Relaxed structures from a DFT study of Al on Ga's site near the interface of pseudomorphic Al0.25Ga0.75N on GaN(0001)

They can include metastable forms and reference structures, such as a clean host or a free molecule. Learned potentials proposed many of the starting structures, and made any amorphous part.

A periodic cell (Al21Ga139N160, charge +1, net moment 1 μB), relaxed in r2SCAN:
320
Lattice="12.7344 0 0 0 11.0283 0 0 0 25.7721" pbc="T T T"
N -0.001 1.84 0.71
N 3.18 1.836 0.672
N 6.367 1.839 0.714
N 9.553 1.836 0.672
N 1.587 4.592 0.717
N 4.776 4.594 0.713
N 7.957 4.594 0.713
N 11.146 4.592 0.717
N 0 7.352 0.668
N 3.182 7.354 0.714
N 6.367 7.352 0.668
N 9.551 7.354 0.714
N 1.592 10.111 0.717
N 4.773 10.108 0.713
N 7.96 10.108 0.713
N 11.141 10.111 0.717
Ga 1.593 0.924 1.345
Ga 4.77 0.921 1.336
Ga 7.966 0.922 1.336
Ga 11.142 0.924 1.345
Ga 3.184 3.67 1.336
Ga 6.368 3.676 1.347
Ga 9.551 3.67 1.335
Ga 1.586 6.434 1.336
Ga 4.78 6.436 1.335
Ga 7.955 6.436 1.335
Ga 11.149 6.435 1.336
Ga 0.001 9.184 1.336
Ga 3.183 9.19 1.347
Ga 6.368 9.184 1.335
Ga 9.552 9.191 1.347
Ga 0 3.671 1.356
N 1.553 0.943 3.309
N 4.767 0.921 3.293
N 7.964 0.921 3.293
N 11.178 0.943 3.309
N 12.732 3.631 3.316
N 3.182 3.674 3.292
N 6.366 3.677 3.3
N 9.549 3.674 3.292
N 1.585 6.428 3.293
N 4.774 6.436 3.293
N 7.957 6.436 3.293
N 11.146 6.429 3.293
N -0.001 9.187 3.293
N 3.177 9.194 3.301
N 6.366 9.19 3.293
N 9.554 9.195 3.301
Ga 3.171 1.837 3.932
Ga 6.364 1.837 3.929
Ga 9.558 1.837 3.931
Al 12.732 1.837 3.925
Ga 1.584 4.587 3.928
Ga 4.771 4.596 3.929
Ga 7.958 4.596 3.929
Ga 11.145 4.587 3.928
Ga 3.177 7.351 3.93
Ga 6.364 7.353 3.933
Ga 9.552 7.352 3.929
Ga 12.732 7.352 3.934
Ga 1.584 10.119 3.928
Ga 4.772 10.11 3.93
Ga 7.957 10.11 3.93
Ga 11.146 10.12 3.928
N -0.001 1.838 5.831
N 3.182 1.838 5.885
N 6.366 1.837 5.884
N 9.55 1.838 5.885
N 1.591 4.594 5.884
N 4.774 4.596 5.884
N 7.958 4.596 5.884
N 11.141 4.595 5.883
N -0.001 7.352 5.886
N 3.182 7.352 5.884
N 6.366 7.353 5.886
N 9.551 7.352 5.884
N 1.59 10.11 5.883
N 4.774 10.109 5.885
N 7.958 10.109 5.884
N 11.143 10.11 5.884
Ga 1.585 0.923 6.514
Ga 4.775 0.919 6.524
Ga 7.96 0.919 6.523
Ga 11.151 0.923 6.514
Ga 0 3.667 6.514
Ga 3.184 3.676 6.523
Ga 6.368 3.676 6.524
Ga 9.551 3.676 6.523
Ga 1.592 6.431 6.524
Ga 4.775 6.433 6.524
Ga 7.96 6.433 6.524
Ga 11.143 6.431 6.524
Ga 0.001 9.19 6.523
Ga 3.183 9.191 6.524
Ga 6.368 9.191 6.525
Ga 9.553 9.191 6.523
N 1.587 0.921 8.468
N 4.774 0.919 8.475
N 7.957 0.919 8.475
N 11.144 0.921 8.468
N 3.182 3.677 8.475
N 6.365 3.677 8.478
N 9.549 3.677 8.475
N 12.732 3.673 8.47
N 1.59 6.433 8.475
N 4.773 6.434 8.476
N 7.958 6.434 8.476
N 11.141 6.433 8.475
N 3.181 9.191 8.477
N 6.365 9.191 8.476
N 9.549 9.191 8.477
N 12.733 9.191 8.475
Ga 3.179 1.838 9.113
Ga 6.364 1.837 9.118
Ga 9.549 1.838 9.113
Ga 12.731 1.837 9.118
Ga 1.588 4.595 9.115
Ga 4.771 4.596 9.118
Ga 7.957 4.596 9.118
Ga 11.14 4.595 9.115
Ga 3.18 7.351 9.118
Ga 6.364 7.353 9.117
Ga 9.548 7.352 9.118
Ga 12.731 7.353 9.116
Ga 1.587 10.112 9.115
Ga 4.773 10.11 9.118
Ga 7.955 10.111 9.118
Ga 11.141 10.112 9.115
N 3.181 1.838 11.062
N 6.366 1.836 11.07
N 9.55 1.838 11.062
N 12.733 1.836 11.069
N 1.592 4.596 11.068
N 4.771 4.597 11.07
N 7.96 4.597 11.07
N 11.139 4.596 11.068
N 3.182 7.35 11.07
N 6.366 7.353 11.065
N 9.549 7.35 11.07
N 12.733 7.353 11.064
N 1.588 10.112 11.068
N 4.776 10.111 11.07
N 7.955 10.111 11.07
N 11.143 10.112 11.068
Ga 1.593 0.92 11.714
Ga 4.773 0.92 11.714
Ga 7.96 0.92 11.714
Ga 11.14 0.92 11.714
Ga -0.001 3.676 11.703
Ga 3.182 3.674 11.713
Ga 6.367 3.676 11.703
Ga 9.551 3.674 11.713
Ga 1.589 6.434 11.714
Ga 4.776 6.434 11.715
Ga 7.957 6.434 11.715
Ga 11.144 6.434 11.714
Ga -0.001 9.189 11.713
Ga 3.183 9.191 11.703
Ga 6.367 9.189 11.715
Ga 9.551 9.191 11.703
N 6.365 3.676 13.646
N 12.733 3.676 13.646
N 3.182 9.191 13.646
N 9.549 9.191 13.646
N 1.621 0.937 13.669
N 4.743 0.937 13.669
N 7.989 0.938 13.669
N 11.11 0.937 13.669
N 3.182 3.641 13.669
N 9.549 3.641 13.669
N 1.559 6.451 13.669
N 4.805 6.452 13.67
N 7.927 6.451 13.67
N 11.172 6.451 13.669
N 6.365 9.155 13.67
N 12.733 9.155 13.669
Al 3.182 1.838 14.277
Ga 6.365 1.839 14.29
Al 9.549 1.839 14.277
Ga 12.733 1.839 14.291
Ga 1.59 4.595 14.291
Ga 4.774 4.595 14.29
Ga 7.957 4.595 14.29
Ga 11.141 4.595 14.29
Ga 3.182 7.353 14.29
Al 6.366 7.353 14.278
Ga 9.549 7.353 14.29
Al 12.733 7.353 14.277
Ga 1.59 10.11 14.29
Ga 4.773 10.11 14.291
Ga 7.958 10.11 14.29
Ga 11.141 10.11 14.29
N 3.182 1.838 16.169
N 9.55 1.838 16.169
N -0.001 1.874 16.244
N 6.366 1.874 16.244
N 1.56 4.577 16.244
N 4.805 4.577 16.244
N 7.927 4.577 16.244
N 11.172 4.578 16.244
N -0.001 7.352 16.169
N 3.182 7.388 16.244
N 6.366 7.352 16.17
N 9.55 7.388 16.244
N 1.621 10.092 16.244
N 4.743 10.092 16.244
N 7.989 10.092 16.244
N 11.11 10.091 16.244
Al 6.366 3.676 16.846
Al 12.733 3.676 16.846
Al 3.182 9.19 16.846
Al 9.55 9.19 16.846
Ga 1.597 0.923 16.851
Ga 4.768 0.923 16.851
Ga 7.964 0.923 16.851
Ga 11.135 0.923 16.851
Ga 3.182 3.669 16.851
Ga 9.55 3.669 16.851
Ga 1.584 6.437 16.851
Ga 4.78 6.437 16.851
Ga 7.952 6.437 16.851
Ga 11.148 6.437 16.851
Ga -0.001 9.183 16.851
Ga 6.366 9.183 16.851
N 6.366 3.676 18.738
N 12.733 3.676 18.738
N 3.182 9.19 18.738
N 9.549 9.19 18.738
N 1.624 0.938 18.807
N 4.741 0.938 18.807
N 7.991 0.938 18.807
N 11.108 0.938 18.807
N 3.182 3.638 18.807
N 9.549 3.638 18.807
N 1.557 6.452 18.807
N 4.807 6.452 18.807
N 7.925 6.452 18.807
N 11.174 6.452 18.807
N 6.366 9.152 18.807
N 12.733 9.152 18.807
Ga -0.001 1.845 19.411
Al 3.182 1.838 19.41
Ga 6.366 1.845 19.411
Al 9.55 1.838 19.41
Ga 1.585 4.592 19.411
Ga 4.78 4.592 19.411
Ga 7.952 4.592 19.411
Ga 11.147 4.592 19.411
Al -0.001 7.352 19.41
Ga 3.182 7.359 19.411
Al 6.366 7.352 19.41
Ga 9.55 7.359 19.411
Ga 1.596 10.106 19.411
Ga 4.768 10.106 19.411
Ga 7.963 10.106 19.411
Ga 11.136 10.106 19.411
N 3.183 1.838 21.3
N 9.55 1.838 21.3
N -0.001 7.352 21.301
N 6.366 7.352 21.3
N -0.001 1.876 21.37
N 6.366 1.876 21.371
N 1.558 4.576 21.37
N 4.807 4.576 21.371
N 7.926 4.576 21.371
N 11.174 4.576 21.37
N 3.183 7.39 21.371
N 9.55 7.39 21.371
N 1.623 10.09 21.37
N 4.741 10.09 21.371
N 7.991 10.09 21.371
N 11.109 10.09 21.37
Ga 1.597 0.923 21.971
Ga 4.768 0.923 21.972
Ga 7.965 0.923 21.972
Ga 11.135 0.923 21.971
Al -0.001 3.676 21.972
Ga 3.182 3.668 21.972
Al 6.366 3.676 21.972
Ga 9.55 3.668 21.972
Ga 1.585 6.436 21.972
Ga 4.781 6.437 21.971
Ga 7.952 6.437 21.971
Ga 11.148 6.436 21.972
Ga -0.001 9.183 21.972
Al 3.182 9.19 21.973
Ga 6.366 9.183 21.971
Al 9.55 9.19 21.973
N 1.625 0.939 23.93
N 4.739 0.939 23.932
N 7.993 0.94 23.932
N 11.107 0.939 23.93
N 3.181 3.635 23.933
N 9.55 3.636 23.933
N 6.366 3.676 23.868
N 12.733 3.676 23.867
N 1.556 6.452 23.932
N 4.809 6.453 23.931
N 7.923 6.453 23.931
N 11.176 6.452 23.932
N -0.001 9.151 23.933
N 3.181 9.19 23.869
N 6.366 9.15 23.931
N 9.55 9.191 23.869
Al 3.181 1.837 24.541
Ga 6.366 1.842 24.529
Al 9.551 1.837 24.541
Ga 12.733 1.842 24.528
Ga 1.585 4.592 24.531
Ga 4.777 4.593 24.528
Ga 7.954 4.593 24.528
Ga 11.146 4.592 24.531
Al -0.001 7.352 24.539
Ga 3.182 7.356 24.529
Al 6.366 7.352 24.538
Ga 9.55 7.356 24.529
Ga 1.594 10.109 24.531
Ga 4.77 10.107 24.529
Ga 7.961 10.107 24.529
Ga 11.138 10.109 24.531

A periodic cell (Al21Ga139N160), relaxed in HSE06:
320
Lattice="12.7344 0 0 0 11.0283 0 0 0 25.7721" pbc="T T T"
N -0.001 1.84 0.709
N 3.179 1.837 0.673
N 6.366 1.84 0.714
N 9.553 1.837 0.672
N 1.586 4.592 0.717
N 4.776 4.594 0.713
N 7.956 4.594 0.713
N 11.146 4.592 0.717
N -0.001 7.353 0.669
N 3.181 7.355 0.714
N 6.366 7.352 0.668
N 9.551 7.355 0.714
N 1.592 10.112 0.717
N 4.772 10.108 0.713
N 7.96 10.108 0.713
N 11.14 10.112 0.717
Ga 1.59 0.925 1.346
Ga 4.768 0.922 1.337
Ga 7.963 0.922 1.337
Ga 11.141 0.925 1.346
Ga 3.182 3.671 1.337
Ga 6.366 3.676 1.349
Ga 9.55 3.671 1.337
Ga 1.585 6.435 1.337
Ga 4.779 6.437 1.336
Ga 7.953 6.437 1.336
Ga 11.147 6.435 1.337
Ga -0.001 9.185 1.337
Ga 3.181 9.191 1.35
Ga 6.366 9.185 1.336
Ga 9.55 9.191 1.35
Ga -0.001 3.67 1.359
N 1.553 0.943 3.31
N 4.767 0.921 3.294
N 7.965 0.921 3.294
N 11.178 0.943 3.31
N 12.733 3.631 3.317
N 3.182 3.674 3.293
N 6.366 3.677 3.301
N 9.549 3.674 3.293
N 1.586 6.428 3.294
N 4.774 6.436 3.293
N 7.957 6.436 3.293
N 11.146 6.427 3.294
N -0.001 9.187 3.293
N 3.177 9.194 3.302
N 6.366 9.19 3.293
N 9.555 9.194 3.302
Al -0.001 1.837 3.926
Ga 3.172 1.838 3.932
Ga 6.366 1.837 3.93
Ga 9.56 1.838 3.932
Ga 1.586 4.586 3.929
Ga 4.772 4.596 3.93
Ga 7.96 4.596 3.93
Ga 11.146 4.586 3.929
Ga -0.001 7.351 3.934
Ga 3.179 7.351 3.93
Ga 6.366 7.353 3.933
Ga 9.553 7.351 3.93
Ga 1.584 10.119 3.929
Ga 4.774 10.11 3.93
Ga 7.959 10.11 3.93
Ga 11.148 10.119 3.929
N -0.001 1.838 5.833
N 3.182 1.838 5.888
N 6.366 1.838 5.886
N 9.55 1.838 5.887
N 1.591 4.595 5.886
N 4.774 4.596 5.886
N 7.958 4.596 5.886
N 11.141 4.595 5.886
N -0.001 7.352 5.888
N 3.182 7.352 5.886
N 6.366 7.353 5.888
N 9.551 7.352 5.886
N 1.59 10.11 5.886
N 4.774 10.109 5.887
N 7.958 10.109 5.887
N 11.142 10.11 5.886
Ga 1.583 0.923 6.511
Ga 4.774 0.919 6.522
Ga 7.958 0.919 6.522
Ga 11.148 0.923 6.511
Ga -0.001 3.668 6.511
Ga 3.183 3.677 6.521
Ga 6.366 3.676 6.522
Ga 9.549 3.677 6.521
Ga 1.59 6.432 6.522
Ga 4.773 6.434 6.522
Ga 7.958 6.434 6.522
Ga 11.141 6.432 6.522
Ga -0.001 9.19 6.521
Ga 3.181 9.191 6.522
Ga 6.366 9.191 6.523
Ga 9.55 9.191 6.522
N 1.587 0.921 8.47
N 4.774 0.919 8.478
N 7.958 0.919 8.478
N 11.144 0.921 8.47
N 3.182 3.676 8.477
N 6.366 3.676 8.48
N 9.549 3.676 8.477
N 12.733 3.672 8.472
N 1.59 6.433 8.478
N 4.774 6.433 8.478
N 7.958 6.433 8.478
N 11.141 6.433 8.478
N 3.182 9.191 8.48
N 6.366 9.191 8.479
N 9.55 9.191 8.48
N 12.733 9.19 8.477
Ga 3.181 1.838 9.109
Ga 6.366 1.837 9.115
Ga 9.551 1.838 9.109
Ga 12.733 1.837 9.114
Ga 1.59 4.594 9.112
Ga 4.773 4.596 9.115
Ga 7.959 4.596 9.115
Ga 11.141 4.594 9.112
Ga -0.001 7.352 9.112
Ga 3.182 7.351 9.115
Ga 6.366 7.352 9.113
Ga 9.55 7.351 9.115
Ga 1.589 10.112 9.112
Ga 4.775 10.11 9.115
Ga 7.957 10.11 9.115
Ga 11.143 10.112 9.111
N -0.001 1.835 11.071
N 3.182 1.838 11.065
N 6.366 1.835 11.072
N 9.55 1.838 11.065
N 1.592 4.596 11.07
N 4.772 4.596 11.072
N 7.96 4.596 11.072
N 11.14 4.596 11.07
N 3.182 7.35 11.072
N 9.55 7.35 11.072
N -0.001 7.353 11.066
N 6.366 7.352 11.067
N 1.588 10.112 11.07
N 4.777 10.111 11.072
N 7.956 10.111 11.072
N 11.144 10.112 11.07
Ga 1.593 0.92 11.71
Ga 4.772 0.92 11.709
Ga 7.96 0.92 11.709
Ga 11.139 0.92 11.71
Ga 3.182 3.674 11.709
Ga 6.366 3.676 11.699
Ga 9.55 3.674 11.709
Ga 12.733 3.676 11.698
Ga 1.588 6.434 11.709
Ga 4.776 6.435 11.71
Ga 7.956 6.434 11.71
Ga 11.144 6.434 11.709
Ga -0.001 9.189 11.709
Ga 3.182 9.191 11.698
Ga 6.366 9.188 11.71
Ga 9.55 9.191 11.698
N 6.366 3.676 13.647
N 12.733 3.676 13.647
N 3.182 9.19 13.647
N 9.55 9.19 13.647
N 1.621 0.937 13.671
N 4.744 0.937 13.671
N 7.988 0.937 13.671
N 11.111 0.936 13.671
N 3.182 3.641 13.67
N 9.55 3.641 13.67
N 1.56 6.45 13.671
N 4.804 6.451 13.671
N 7.928 6.45 13.671
N 11.171 6.45 13.671
N 6.366 9.156 13.671
N 12.733 9.156 13.67
Ga -0.001 1.84 14.288
Al 3.182 1.838 14.274
Ga 6.366 1.84 14.287
Al 9.55 1.838 14.274
Ga 1.589 4.594 14.287
Ga 4.776 4.594 14.287
Ga 7.956 4.594 14.287
Ga 11.143 4.594 14.287
Al -0.001 7.352 14.273
Ga 3.182 7.354 14.287
Al 6.366 7.352 14.274
Ga 9.55 7.354 14.287
Ga 1.592 10.108 14.287
Ga 4.772 10.108 14.287
Ga 7.96 10.109 14.287
Ga 11.14 10.108 14.287
N 3.183 1.838 16.169
N 9.55 1.838 16.169
N -0.001 1.873 16.245
N 6.366 1.873 16.245
N 1.56 4.578 16.245
N 4.804 4.578 16.245
N 7.928 4.578 16.245
N 11.172 4.578 16.245
N -0.001 7.352 16.169
N 3.182 7.387 16.245
N 6.366 7.352 16.17
N 9.55 7.387 16.245
N 1.621 10.092 16.245
N 4.744 10.092 16.245
N 7.988 10.092 16.245
N 11.111 10.092 16.244
Ga 1.598 0.923 16.848
Ga 4.767 0.923 16.848
Ga 7.965 0.923 16.848
Ga 11.134 0.923 16.848
Ga 3.182 3.668 16.848
Al 6.366 3.676 16.844
Ga 9.55 3.668 16.848
Al 12.733 3.676 16.844
Ga 1.583 6.438 16.848
Ga 4.781 6.437 16.848
Ga 7.951 6.437 16.848
Ga 11.149 6.438 16.848
Ga -0.001 9.182 16.848
Al 3.182 9.19 16.844
Ga 6.366 9.182 16.848
Al 9.549 9.19 16.844
N 6.366 3.676 18.737
N 12.733 3.676 18.737
N 3.182 9.19 18.737
N 9.549 9.19 18.737
N 1.623 0.938 18.806
N 4.742 0.938 18.806
N 7.99 0.938 18.806
N 11.109 0.938 18.806
N 3.182 3.639 18.806
N 9.549 3.639 18.806
N 1.558 6.452 18.806
N 4.806 6.452 18.806
N 7.925 6.452 18.806
N 11.174 6.452 18.806
N 6.366 9.153 18.806
N 12.733 9.153 18.806
Ga -0.001 1.846 19.41
Al 3.183 1.838 19.409
Ga 6.366 1.846 19.41
Al 9.55 1.838 19.409
Ga 1.584 4.591 19.41
Ga 4.781 4.591 19.41
Ga 7.951 4.591 19.41
Ga 11.148 4.591 19.41
Al -0.001 7.352 19.41
Ga 3.182 7.36 19.41
Al 6.366 7.352 19.409
Ga 9.55 7.36 19.41
Ga 1.597 10.105 19.41
Ga 4.767 10.105 19.41
Ga 7.965 10.106 19.41
Ga 11.135 10.105 19.41
N 3.183 1.838 21.299
N 9.55 1.838 21.299
N -0.001 7.352 21.3
N 6.366 7.352 21.299
N -0.001 1.875 21.369
N 6.366 1.875 21.369
N 1.558 4.577 21.369
N 4.806 4.577 21.369
N 7.926 4.576 21.369
N 11.173 4.577 21.369
N 3.182 7.39 21.369
N 9.55 7.39 21.369
N 1.623 10.091 21.369
N 4.742 10.091 21.369
N 7.99 10.091 21.369
N 11.109 10.091 21.369
Ga 1.598 0.924 21.972
Ga 4.766 0.924 21.973
Ga 7.966 0.924 21.973
Ga 11.134 0.923 21.972
Ga 3.182 3.667 21.973
Al 6.366 3.676 21.974
Ga 9.55 3.667 21.973
Al 12.733 3.676 21.973
Ga 1.583 6.437 21.973
Ga 4.782 6.438 21.972
Ga 7.95 6.438 21.972
Ga 11.149 6.437 21.973
Al 3.182 9.19 21.974
Ga 6.366 9.182 21.972
Al 9.55 9.191 21.974
Ga 12.733 9.182 21.974
N 1.625 0.939 23.929
N 4.739 0.939 23.931
N 7.993 0.939 23.931
N 11.107 0.939 23.929
N 3.182 3.636 23.931
N 9.55 3.636 23.931
N 6.366 3.676 23.867
N 12.733 3.676 23.867
N 1.556 6.452 23.93
N 4.808 6.453 23.93
N 7.924 6.453 23.93
N 11.176 6.452 23.93
N 3.181 9.191 23.868
N 6.366 9.151 23.929
N 9.55 9.191 23.868
N 12.733 9.152 23.931
Ga -0.001 1.843 24.531
Al 3.181 1.838 24.543
Ga 6.366 1.843 24.532
Al 9.551 1.837 24.543
Ga 1.585 4.592 24.534
Ga 4.778 4.593 24.532
Ga 7.954 4.593 24.532
Ga 11.147 4.592 24.534
Al -0.001 7.352 24.541
Ga 3.182 7.357 24.532
Al 6.366 7.352 24.541
Ga 9.55 7.357 24.532
Ga 1.595 10.109 24.534
Ga 4.77 10.107 24.532
Ga 7.962 10.107 24.532
Ga 11.137 10.109 24.534

A periodic cell (Al21Ga139N160, charge -1, net moment 1 μB), relaxed in HSE06:
320
Lattice="12.7344 0 0 0 11.0283 0 0 0 25.7721" pbc="T T T"
N -0.001 1.841 0.707
N 3.179 1.837 0.67
N 6.366 1.84 0.711
N 9.553 1.837 0.67
N 1.586 4.593 0.714
N 4.776 4.595 0.71
N 7.956 4.595 0.71
N 11.146 4.593 0.714
N -0.001 7.353 0.666
N 3.181 7.355 0.711
N 6.366 7.353 0.665
N 9.551 7.355 0.711
N 1.592 10.112 0.714
N 4.772 10.108 0.711
N 7.96 10.108 0.711
N 11.14 10.112 0.714
Ga 1.59 0.925 1.346
Ga 4.768 0.922 1.337
Ga 7.963 0.922 1.337
Ga 11.141 0.925 1.346
Ga 3.182 3.671 1.337
Ga 6.366 3.677 1.349
Ga 9.549 3.671 1.337
Ga 1.585 6.435 1.337
Ga 4.779 6.437 1.336
Ga 7.953 6.437 1.336
Ga 11.147 6.435 1.337
Ga -0.001 9.185 1.337
Ga 3.182 9.191 1.35
Ga 6.366 9.185 1.336
Ga 9.55 9.191 1.35
Ga -0.001 3.671 1.359
N 1.552 0.943 3.308
N 4.767 0.921 3.292
N 7.965 0.921 3.292
N 11.179 0.943 3.308
N 12.733 3.631 3.315
N 3.182 3.674 3.291
N 6.366 3.677 3.299
N 9.549 3.675 3.291
N 1.586 6.428 3.292
N 4.775 6.437 3.291
N 7.957 6.437 3.291
N 11.146 6.428 3.292
N -0.001 9.187 3.291
N 3.177 9.195 3.3
N 6.366 9.19 3.291
N 9.555 9.195 3.3
Al -0.001 1.838 3.926
Ga 3.172 1.839 3.933
Ga 6.366 1.838 3.93
Ga 9.56 1.839 3.933
Ga 1.586 4.587 3.93
Ga 4.772 4.597 3.931
Ga 7.959 4.597 3.931
Ga 11.146 4.587 3.93
Ga -0.001 7.351 3.935
Ga 3.179 7.352 3.931
Ga 6.366 7.354 3.934
Ga 9.553 7.352 3.931
Ga 1.584 10.119 3.93
Ga 4.774 10.111 3.931
Ga 7.959 10.111 3.931
Ga 11.148 10.119 3.93
N -0.001 1.838 5.832
N 3.182 1.839 5.887
N 6.366 1.838 5.885
N 9.55 1.839 5.887
N 1.591 4.595 5.885
N 4.774 4.596 5.886
N 7.958 4.596 5.886
N 11.141 4.595 5.885
N -0.001 7.352 5.888
N 3.182 7.353 5.886
N 6.366 7.353 5.888
N 9.55 7.353 5.886
N 1.59 10.11 5.885
N 4.774 10.11 5.886
N 7.958 10.11 5.886
N 11.142 10.11 5.885
Ga 1.583 0.923 6.512
Ga 4.774 0.919 6.523
Ga 7.958 0.919 6.523
Ga 11.148 0.923 6.512
Ga -0.001 3.668 6.512
Ga 3.183 3.677 6.523
Ga 6.366 3.677 6.523
Ga 9.549 3.678 6.523
Ga 1.59 6.432 6.523
Ga 4.773 6.434 6.524
Ga 7.958 6.434 6.524
Ga 11.141 6.432 6.524
Ga -0.001 9.191 6.523
Ga 3.181 9.191 6.523
Ga 6.366 9.192 6.524
Ga 9.55 9.191 6.523
N 1.587 0.921 8.471
N 4.774 0.92 8.479
N 7.958 0.92 8.479
N 11.144 0.922 8.471
N 3.183 3.677 8.479
N 6.366 3.677 8.482
N 9.549 3.677 8.479
N 12.733 3.673 8.473
N 1.59 6.433 8.479
N 4.774 6.434 8.48
N 7.958 6.434 8.48
N 11.141 6.433 8.479
N 3.182 9.191 8.482
N 6.366 9.191 8.48
N 9.55 9.191 8.482
N 12.733 9.191 8.479
Ga 3.181 1.839 9.111
Ga 6.366 1.838 9.117
Ga 9.551 1.838 9.111
Ga 12.733 1.838 9.116
Ga 1.59 4.595 9.113
Ga 4.773 4.597 9.117
Ga 7.959 4.597 9.117
Ga 11.142 4.595 9.113
Ga -0.001 7.353 9.114
Ga 3.182 7.352 9.117
Ga 6.366 7.353 9.114
Ga 9.55 7.352 9.117
Ga 1.589 10.113 9.113
Ga 4.775 10.111 9.117
Ga 7.957 10.111 9.117
Ga 11.143 10.113 9.113
N -0.001 1.836 11.074
N 3.182 1.839 11.068
N 6.366 1.837 11.075
N 9.55 1.839 11.068
N 1.592 4.597 11.073
N 4.772 4.598 11.075
N 7.96 4.598 11.075
N 11.14 4.597 11.073
N -0.001 7.354 11.07
N 3.182 7.351 11.075
N 6.366 7.353 11.07
N 9.55 7.351 11.075
N 1.588 10.113 11.073
N 4.777 10.112 11.075
N 7.955 10.112 11.075
N 11.144 10.113 11.073
Ga 1.593 0.922 11.711
Ga 4.772 0.922 11.711
Ga 7.96 0.922 11.711
Ga 11.139 0.921 11.711
Ga 3.182 3.674 11.71
Ga 6.366 3.677 11.7
Ga 9.55 3.674 11.71
Ga 12.733 3.677 11.7
Ga 1.588 6.435 11.711
Ga 4.776 6.436 11.712
Ga 7.956 6.435 11.712
Ga 11.144 6.435 11.711
Ga -0.001 9.19 11.71
Ga 3.182 9.192 11.7
Ga 6.366 9.189 11.712
Ga 9.55 9.192 11.7
N 1.621 0.938 13.675
N 4.744 0.938 13.675
N 7.988 0.938 13.675
N 11.111 0.938 13.675
N 3.182 3.642 13.674
N 9.55 3.642 13.674
N 6.366 3.677 13.651
N 12.733 3.677 13.651
N 1.56 6.451 13.675
N 4.804 6.452 13.675
N 7.928 6.452 13.675
N 11.172 6.452 13.675
N 3.182 9.191 13.651
N 6.366 9.156 13.676
N 9.55 9.191 13.651
N 12.733 9.157 13.674
Ga -0.001 1.841 14.289
Al 3.182 1.839 14.275
Ga 6.366 1.841 14.289
Al 9.55 1.839 14.275
Ga 1.589 4.595 14.289
Ga 4.776 4.595 14.289
Ga 7.956 4.595 14.289
Ga 11.143 4.595 14.289
Al -0.001 7.353 14.275
Ga 3.182 7.355 14.289
Al 6.366 7.353 14.276
Ga 9.55 7.355 14.289
Ga 1.592 10.109 14.289
Ga 4.772 10.109 14.289
Ga 7.96 10.11 14.289
Ga 11.14 10.109 14.289
N 3.183 1.839 16.172
N 9.55 1.839 16.172
N -0.001 1.874 16.248
N 6.366 1.874 16.248
N 1.56 4.579 16.248
N 4.805 4.579 16.248
N 7.927 4.579 16.248
N 11.172 4.579 16.248
N -0.001 7.353 16.172
N 3.182 7.389 16.248
N 6.366 7.353 16.172
N 9.55 7.389 16.248
N 1.621 10.093 16.248
N 4.744 10.093 16.248
N 7.988 10.093 16.248
N 11.111 10.093 16.248
Ga 1.598 0.924 16.849
Ga 4.767 0.924 16.849
Ga 7.965 0.924 16.849
Ga 11.134 0.924 16.849
Ga 3.182 3.669 16.849
Al 6.366 3.677 16.845
Ga 9.55 3.669 16.849
Al 12.733 3.677 16.845
Ga 1.583 6.439 16.849
Ga 4.781 6.439 16.849
Ga 7.951 6.438 16.849
Ga 11.149 6.439 16.849
Ga -0.001 9.183 16.849
Al 3.182 9.191 16.845
Ga 6.366 9.183 16.849
Al 9.549 9.191 16.845
N 6.366 3.677 18.738
N 12.733 3.677 18.738
N 3.182 9.191 18.738
N 9.549 9.191 18.738
N 1.623 0.939 18.807
N 4.742 0.939 18.807
N 7.99 0.939 18.807
N 11.109 0.939 18.807
N 3.182 3.639 18.807
N 9.549 3.639 18.807
N 1.558 6.453 18.808
N 4.807 6.453 18.808
N 7.925 6.453 18.808
N 11.174 6.453 18.808
N 6.366 9.154 18.808
N 12.733 9.153 18.807
Ga -0.001 1.847 19.41
Al 3.183 1.839 19.409
Ga 6.366 1.847 19.41
Al 9.55 1.839 19.409
Ga 1.584 4.592 19.41
Ga 4.781 4.592 19.41
Ga 7.951 4.592 19.41
Ga 11.148 4.592 19.41
Al -0.001 7.353 19.41
Ga 3.182 7.361 19.41
Al 6.366 7.353 19.409
Ga 9.55 7.361 19.41
Ga 1.597 10.106 19.41
Ga 4.767 10.106 19.41
Ga 7.965 10.107 19.41
Ga 11.135 10.106 19.41
N 3.183 1.839 21.299
N 9.55 1.839 21.299
N -0.001 7.353 21.299
N 6.366 7.353 21.299
N -0.001 1.876 21.368
N 6.366 1.876 21.369
N 1.558 4.577 21.368
N 4.806 4.577 21.369
N 7.926 4.577 21.369
N 11.174 4.577 21.368
N 3.182 7.391 21.369
N 9.55 7.391 21.369
N 1.623 10.091 21.368
N 4.741 10.092 21.369
N 7.99 10.092 21.369
N 11.109 10.091 21.368
Ga 1.598 0.924 21.971
Ga 4.766 0.924 21.972
Ga 7.966 0.925 21.972
Ga 11.134 0.924 21.971
Ga 3.182 3.668 21.973
Al 6.366 3.677 21.973
Ga 9.55 3.668 21.973
Al 12.733 3.677 21.972
Ga 1.583 6.438 21.972
Ga 4.782 6.439 21.972
Ga 7.95 6.439 21.971
Ga 11.149 6.438 21.972
Al 3.182 9.191 21.973
Ga 6.366 9.182 21.971
Al 9.55 9.191 21.973
Ga 12.733 9.183 21.973
N 1.625 0.94 23.927
N 4.739 0.94 23.929
N 7.993 0.94 23.929
N 11.107 0.94 23.927
N 3.182 3.637 23.929
N 9.55 3.637 23.929
N 6.366 3.677 23.865
N 12.733 3.677 23.864
N 1.556 6.453 23.929
N 4.808 6.454 23.928
N 7.923 6.454 23.928
N 11.176 6.453 23.929
N 3.181 9.191 23.866
N 6.366 9.152 23.928
N 9.55 9.191 23.866
N 12.733 9.152 23.93
Ga -0.001 1.844 24.53
Al 3.181 1.838 24.542
Ga 6.366 1.844 24.532
Al 9.551 1.838 24.542
Ga 1.585 4.592 24.534
Ga 4.779 4.593 24.531
Ga 7.954 4.593 24.531
Ga 11.147 4.592 24.534
Al -0.001 7.353 24.54
Ga 3.182 7.358 24.532
Al 6.366 7.353 24.54
Ga 9.55 7.358 24.532
Ga 1.595 10.109 24.534
Ga 4.769 10.107 24.531
Ga 7.962 10.107 24.531
Ga 11.137 10.109 24.534
